Q: What does r2SCAN+SOC give for tetragonal Ru₂Cu (I4/mmm, #139) (in the Ru₂Pt lattice)?
A: The density of states N(E) averaged over approximately EF ± 0.2 eV is 0.887 states/eV per atom and the ⟨vF⟩ is 4.804 10⁵ m/s.

Task: estimate the HSE12 result for tetragonal CaNiRuGe₂ (I4̄m2, #119).
Answer: density of states N(E) averaged over approximately EF ± 0.2 eV 0.218 states/eV per atom

Task: estimate the LDA result for cubic HfMnPtRh (F4̄3m, #216).
Answer: density of states N(E) averaged over approximately EF ± 0.2 eV 0.822 states/eV per atom, ⟨vF⟩ 4.270 10⁵ m/s, spin polarisation near the Fermi level -29.22 % and max. atomic spin moment ms 3.565 μB

Task: estimate the r2SCAN+SOC result for hexagonal Zr₂InN (P6₃/mmc, #194) (+1.5% axial strain in the [0001] direction).
Answer: density of states N(E) averaged over approximately EF ± 0.2 eV 0.397 states/eV per atom, strain energy Es 2.160 meV/atom and uniaxial stress (tension positive) 2.634 GPa